First-principles data

Crystal & Space group & System & Functional & Remark & Result \\
\hline
baddeleyite-type hafnium dioxide & - & nitrogen replacing oxygen paired with titanium replacing hafnium (NO–TiHf), charge +2, spin 1/2, on the O site with 3 Hf at a mean 2.08 Å, about C1 symmetry, nucleus: Ti with 6 O at 1.92 to 2.26 Å and 1 N at 2.01 Å, part of the defect, 2.01 Å from the atom with the most spin & PBEsol on HSE06 geometries & transition-metal guests' couplings missed their lab check; much of the isotropic part may be the PAW potential's error; the orbital term is left out, and may be large & isotropic ⁴⁷Ti hyperfine coupling a 0.83 MHz \\
rutile TiO2 & P42/mnm & Fe on Ti's site, charge -1, spin 5/2, about D2h symmetry, nucleus: Ti with 6 O at 1.92 to 2.00 Å, 2.96 Å from the atom with the most spin, mean of 2 alike & r2SCAN on HSE06 geometries & hardly checked against measurements for such a metal; in a test radical the isotropic part was over 25% off the all-electron value & isotropic ⁴⁷Ti hyperfine coupling a -0.60 MHz; axial ⁴⁷Ti hyperfine coupling b (A∥ = a + 2b) -0.18 MHz \\